Computed values

PBEsol on HSE06 geometries run on wurtzite ZnO, substitutional silver on the zinc site (Ag(Zn)), charge 0, spin 1/2, about C3v symmetry, nucleus: Zn with 4 O at 1.95 to 1.98 Å, 3.23 Å from the atom with the most spin, mean of 3 alike finished: quadrupole coupling constant of ⁶⁷Zn = 2.64 MHz, spin density integrated over the atom's Voronoi cell = 0.008 electrons
PBEsol on HSE06 geometries run on InGaZnO4 in P2/m, substitutional rhenium on the gallium site (Re(Ga)), Ga and Zn ordered in rows, charge +3, spin 1/2, about Cs symmetry, nucleus: Zn with 4 O at 1.91 to 2.10 Å, 3.34 Å from the atom with the most spin, mean of 2 alike finished: quadrupole coupling constant of ⁶⁷Zn = 19.4 MHz, spin density integrated over the atom's Voronoi cell = 0.001 electrons